Calculated properties

[LAK on r2SCAN geometries] amorphous ternary oxide containing indium and gallium in a mole ratio of 3 to 1, O atom (bonded to 4 In; 3.88 Å from the defect) at interstitial H (charge -1; as a hydroxyl; nearest metals In at 2.4 Å, Ga at 2.6 Å, In at 2.6 Å, In at 2.7 Å and In at 2.8 Å) (remark: such values missed their lab check; a learned potential made the glass; it may ionize in a larger cell; metals trap two of the electrons, and in HSE06 such forms are almost never as stable as charge +1): quadrupole coupling C_Q of ¹⁷O = -2.10 MHz
[PBEsol on HSE06 geometries] diamond cubic silicon (Fd-3m), substitutional Ag dopant, charge +1, spin 1, about Cs symmetry, nucleus: Si with 4 Si at 2.35 to 2.38 Å, 6.75 Å from the atom with the most spin, mean of 2 alike (remark: the ground state is unsure; the isotropic part lacks core polarization): isotropic ²⁹Si hyperfine coupling a = -5.23 MHz, axial ²⁹Si hyperfine coupling b (A∥ = a + 2b) = -1.38 MHz
[PBEsol] bare (0001)-oriented Ru, band of the W-C stretch of C bonded to O and W (mixed with the skeletal bend at C bonded to O and Ru; 2 modes per cell) at the reacting site after the step W(CO)5* → W(CO)4* + CO* (earlier: W(CO)6 dissociates at its bond to CO), supercell cross-section 1.0 nm² (remark: not checked against measurements; the product may have lower forms): infrared intensity (per cell, field normal to the surface) = 5.5 km/mol
[PBEsol ΔSCF on r2SCAN+rVV10 geometries] adsorbate-free Mo (110) facet, C atom (bonded to H, 2 C and Mo, and to Mo of the surface; one of 2 alike) of intact adsorbed Mo(C6H6)2, adsorbed at an areal density of 0.89/nm² (remark: not checked against measurements; partly dissociated, with a bond stretched by over 18%): core-level C 1s binding-energy shift (relative to C bonded to H, 2 C and Mo in gaseous Mo(C6H6)2, after adding the adsorbate-free surface's work function) = -0.86 eV
[r2SCAN] wurtzite GaN (P63mc), Cd on Ga's site next to a vacancy of Ga, net spin 2 μB at charge +2 and 1 μB at charge +1 (remark: the same atoms are lower as another defect; one charge would lose its carrier to a band; from an extrapolated curve; such values missed their lab check): relaxation energy (charge +2, from the geometry of charge +1) = 0.48 eV, Huang Rhys factor (charge +2, from the geometry of charge +1) = 12
[HSE06] luzonite Ga3AlAs4, Ge-for-Ga substitution, ordered alloy, chemical potentials referenced to the elemental phases (remark: not checked against measurements): formation energy with Fermi level in mid gap = 1.13 eV, most stable charge with Fermi level in mid gap = 1 e, formation energy with Fermi level at valence band top (charge +1) = 0.29 eV, formation energy with Fermi level at valence band top (charge 0) = 1.95 eV
[r2SCAN+rVV10] adsorbed TiF4 on a bare monoclinic HfO2 (-111) surface, molecular adsorption, coverage 0.76 nm⁻²: shortest bond from adsorbate F to surface Hf = 2.12 Å, shortest bond from adsorbate Ti to surface O = 1.82 Å, largest change in Ti-F bond length on adsorption = 0.311 Å
[CCSD(T)//ωB97X-D3(BJ)] gaseous ReI5, name: rhenium pentaiodide (remark: not checked against measurements; includes a large, rough spin-orbit shift; probably a little low, as the bonds to iodine come out too short): anion vertical detachment energy = 3.93 eV
[r2SCAN+rVV10] α-cristobalite SiO2(101) with 4.9 single silanols per nm², reaction O-SiMe3* + Ta(NMe2)5 → O-Ta(NMe2)4* + SiMe3(NMe2) (inhibitor's displacement; following O-H* + SiMe3(NMe2) → O-SiMe3* + HNMe2; the grafted Si is bonded to one O of the surface), 1.63 nm² cell: length of the new Ta-O bond in the product = 2.02 Å
[r2SCAN ΔSCF] monoclinic ZrO2(010) between TiN(001) electrodes with 5.5 more O per nm², Zr atom (bonded to 6 O at 2.04 to 2.21 Å; bonded to the added O; 3.1 Å into the monoclinic ZrO2(010) from the electrode's outer plane) at interstitial O (4.3 Å into the monoclinic ZrO2(010) from the electrode's outer plane) in a stack (remark: atoms' shifts narrowly missed their lab check; one small model of the interface; includes a wider rearrangement of the stack; a final state screened by an electron from the metal, up to 1 eV under the poorly screened one; the oxide's binding energies are probably too high): difference of the Zr 3d binding energy from that of gaseous ZrF4 (the solid's counted from the Fermi level, and the gas's from the vacuum level) = -9.17 eV
[HSE06 on r2SCAN geometries] amorphous In-Ga-Zn-O (In:Ga:Zn = 5:1:6), O atom (bonded to 2 In and 2 Zn; 3.53 Å from the defect) at an O vacancy (charge +2; the missing O was bonded to 1 In and 2 Zn; nearest metals In at 2.2 Å, Zn at 2.7 Å, Zn at 2.8 Å, Zn at 2.8 Å and Zn at 3.0 Å) (remark: such values missed their lab check; a learned potential made the glass; includes a lasting rearrangement of the glass): quadrupole coupling C_Q of ¹⁷O = 3.09 MHz
[r2SCAN] cubic aluminum arsenide, C–Te defect pair (C_As–Te_As), charge 0, Cs symmetry, local vibrational mode: the 2nd highest of 13 found about its light atoms (remark: further local modes may be missing): isotope shift of the harmonic wavenumber (¹³C in place of ¹²C at the defect's C) = -19.8 cm-1
[RPBE//r2SCAN+rVV10] amorphous HfOF2, reaction Hf(NMe2)2* + 2 F* → Hf vacancy + HfF2(NMe2)2(g) at a top Hf atom (originally bonded to 6 F), 1.39 nm² cell (remark: not checked against measurements; one site of one small amorphous model): desorption energy of the etch product = -0.29 eV
[HSE06] α-alumina, Ca–F defect pair (Ca_Al–F_O), charge -1, spin 1/2, about C1 symmetry, nucleus: O with 4 Al at 1.86 to 2.02 Å, 2.02 Å from the atom with the most spin (remark: this charge is never the stable one): isotropic ¹⁷O hyperfine coupling a = -61.1 MHz, axial ¹⁷O hyperfine coupling b (A∥ = a + 2b) = -4.84 MHz, quadrupole coupling eQVzz/h of ¹⁷O = 2.37 MHz, field-gradient asymmetry η = 0.45, net spin on the atom (in its Voronoi cell) = 0.037 electrons, net s spin on the atom (in its PAW sphere) = 0.006 electrons
[LAK on r2SCAN geometries] amorphous ternary oxide containing gallium and zinc in a mole ratio of 5 to 1, O atom (bonded to 2 Ga and 1 Zn at 1.82 to 2.02 Å), sample 3, generated by quenching, no defect introduced (remark: such values missed their lab check; a learned potential made the glass): quadrupole coupling C_Q of ¹⁷O = 6.19 MHz
[PBEsol on HSE06 geometries] HfZrO4 (HZO) (Pc), Ga–W defect pair (Ga_Hf–W_Hf), polar orthorhombic phase, Hf and Zr in alternate (001) planes, charge 0, spin 1/2, about C1 symmetry, nucleus: O with 1 W at 1.94 Å, 1 Hf at 2.22 Å and 1 Zr at 2.22 Å, 1.94 Å from the atom with the most spin: isotropic ¹⁷O hyperfine coupling a = 2.29 MHz, axial ¹⁷O hyperfine coupling b (A∥ = a + 2b) = -8.37 MHz, quadrupole coupling eQVzz/h of ¹⁷O = 3.31 MHz, net spin on the atom (in its Voronoi cell) = 0.065 electrons
[PBEsol] pristine amorphous InGaZnO4, band of the rock of CH3 bonded to Ga (mixed with the rock of CH3 bonded to Al; 2 modes per cell) at the reacting site before the step AlMe2* → AlMe* + Me* (earlier: AlMe3 monomer dissociates at its bond to Me), supercell cross-section 1.2 nm² (remark: such values missed their lab check in r2SCAN+rVV10; one small patch, and a learned potential made the glass): harmonic wavenumber (intensity-weighted mean) = 725 cm-1
[harmonic transition-state theory on rev-vdW-DF2] the reaction O2* → 2 O* on Rh(111) precovered with 1.9 (MeCp) per nm², 1.57 nm² cell (remark: this method missed its lab check on clean surfaces' barriers): log10 of the forward rate constant in s⁻¹ (200 °C) = 12.5, log10 of the forward rate constant in s⁻¹ (300 °C) = 12.6, log10 of the forward rate constant in s⁻¹ (400 °C) = 12.7, log10 of the backward rate constant in s⁻¹ (300 °C, per site at unit coverages) = -9.1
[ωB97M-V/SMD//B3LYP-D4 with 12 explicit outer waters and a learned potential's vibrations] aqueous conversion of [Ti(C2H3O2)2(OH)3]⁻ (octahedral, singlet, ligand bound by 3 carboxyl O) to [TiO(C2H3O2)2(OH)(H2O)2]⁻ (octahedral, singlet, ligand bound by 2 carboxyl O), balanced by liquid water; ligand, in any protonation state: acetate (remark: not checked against measurements; unsure by about 10 kJ/mol): standard Gibbs energy change at 25 °C = 11.0 kJ/mol
[HSE06] substitutional P at a Si dangling-bond site with two C and one N back bonds near the nitrided SiO2/4H-SiC(11-20) interface, d = 0.7 Å into 4H-SiC from interface 1 (remark: one site in one model): net spin moment (charge state +1) = 1 μB, length of the P atom's shortest bond, to N (charge state +1) = 1.677 Å, intrinsic atomic orbital (IAO) charge of the P atom (charge state +1) = 1.11 e, largest Hirshfeld spin of one atom, on P (charge state +1) = 0.52 μB
[optB88-vdW//rev-vdW-DF2] SiCl2(a) → SiCl(a) + Cl(a) on Si-terminated Mo3Si(110) predosed to a coverage of 8.9 C atoms/nm², cell cross-section 1.35 nm^2 (remark: the same calculation in rev-vdW-DF2 missed its lab check on clean surfaces' barriers; the saddle has no imaginary mode on a rigid slab; the surface itself rearranges; may include a further rebuilding of the surface; any barrier to entering the layer is left out): energy of the transition state relative to the gas-phase reactant = -1.58 eV
[ωB97X-D3(BJ)] reactant complex of the gas-phase abstraction Rh(EtCp)(chd) + Br → Rh(cyclo[CH2CHCHCHCHCH])(EtCp) + HBr, doublet; chd: 1,3-cyclohexadiene: entropy at 298 K and 1 bar relative to the separated reactants = -113.5 J/(mol K), Rh-Br distance (additional bond between the two reactants) = 2.44 Å, Rh-Br Mayer bond order (additional bond between the two reactants) = 0.74, total Hirshfeld charge on the first reactant's atoms = 0.31 e, net spin population on the first reactant's atoms = 0.94
[ωB97M-V/SMD//B3LYP-D4 with no outer waters] [Ba(C6H4O2)(H2O)6] (solvent: water), distorted dodecahedral, singlet, ligand bound by 2 phenolic O; ligand, in any protonation state: catecholate: intrinsic atomic orbital charge on Ba = 1.84 e, intrinsic atomic orbital charge on the catecholate ligand = -1.72 e, mean intrinsic atomic orbital charge per water ligand = -0.02 e, intrinsic atomic orbital charge on the most positive H = 0.424 e
[rev-vdW-DF2] adsorbed Zr(C2H4)Cl3 on the Al-terminated ZrAl3(110) slab in the D0₂₃ structure: net Bader charge on the adsorbate = -2.14 e, work function change on adsorption (one adsorbate per 1.47 nm²) = 0.04 eV, highest harmonic wavenumber of the adsorbate = 2971 cm-1
[PBE0-D4//rev-vdW-DF2] solid Cu(C10H12NO)2 (C10H12NO has SMILES CC(C)N=c1cccccc1[O-]), molecular crystal, space group P41212, 4 formula units per primitive cell (remark: the same calculation in rev-vdW-DF2 missed its lab check on differences between like compounds): static sublimation energy (no vibrations) = 142.5 kJ/mol, sublimation enthalpy at 298 K = 138.3 kJ/mol, D4 dispersion part of the static sublimation energy = 163.8 kJ/mol
[r2SCAN] InP (F-43m) with Hf on 3.12% of the In sites (6.1×10²⁰ cm⁻³), periodic array of neutral dopants, at the undoped r2SCAN+rVV10 lattice, site symmetry -43m (remark: not checked against measurements): mean nearest-neighbor distance of Hf = 2.507 Å, displacement of Hf from the lattice site = 0.00 Å, magnetic moment per dopant = 0.93 μB, mean nearest-neighbor distance of the replaced atom in the undoped host = 2.549 Å
[HSE06] hexagonal La2O3 (P-3m1), Sr on La's site next to Y on La's site, charge 0, spin 1/2, about C1 symmetry, nucleus: Sr with 7 O at 2.42 to 2.88 Å, part of the defect, 2.72 Å from the atom with the most spin (remark: a lower, rearranged state exists; the isotropic part lacks core polarization): principal ⁸⁷Sr hyperfine value (smallest in size) = 6.20 MHz, principal ⁸⁷Sr hyperfine value (middle in size) = 6.69 MHz, principal ⁸⁷Sr hyperfine value (largest in size) = 7.68 MHz
[r2SCAN+rVV10] a shorted capacitor of tetragonal (P4mm) KNbO3 (001) between Rh(001) electrodes, 16 cation planes thick, ending in NbO2 below and KO above, fcc Rh strained to fit the film, abrupt single-domain model, polarized toward the top interface (remark: not checked against measurements; sensitive to the k-mesh; a band edge is near the Fermi level in r2SCAN+rVV10, so carriers may spill into the film): electric displacement field in the film's middle = 35.9 μC/cm²
[HSE06+D3(BJ)//r2SCAN+rVV10] 6-atom Sb cluster on the clean buckled-dimer Ge(100)-p(2×2) surface, lowest total energy among the structures sampled, no cluster-surface reaction (remark: the same calculation in r2SCAN+rVV10 missed its lab check; may include a change of the surface itself; the intact adatom is only metastable): binding energy per atom against isolated adatoms (positive if bound) = 0.68 eV
[HSE06] defect-free Hf-O bonding site near the interface of an a-HfO2 film on a-SiO2 (model 2), 0.9 Å into the amorphous HfO2 from interface 1, total charge 0, reaction: among the atoms of Hf-O + H2, a step that breaks Hf-O and H-H and forms Hf-O, Hf-H, Hf-O and O-H (remark: one path at one site in one model; may include a change elsewhere in the stack; the end differs between HSE06 and r2SCAN; not checked against measurements): reaction energy (final less initial state) = 0.04 eV
[PBEsol] supported Co cluster (5 atoms) on clean TiO2(110) in the rutile structure, lowest total energy among the structures sampled, no cluster-surface reaction (remark: the same calculation in r2SCAN+rVV10 missed its lab check; an atom lies within the surface; includes the cost of raising sunken adatoms to the surface; depends on the slab's thickness): binding energy per atom against isolated adatoms (positive if bound) = 0.01 eV, energy to detach one atom as an isolated adatom = 0.81 eV
[r2SCAN+rVV10] adsorbate-free Pt (111) facet, Cl atom (bonded to 3 Pt of the surface) of the adsorbed product of the step TaCl5 → TaCl4* + Cl*, adsorbed at an areal density of 0.94/nm² (remark: the program warned about the relaxation's electronic state; the product may have lower forms): bond length Cl-Pt (to the surface) = 2.47 Å, height above the adsorbate-free surface's top heavy atom = 1.8 Å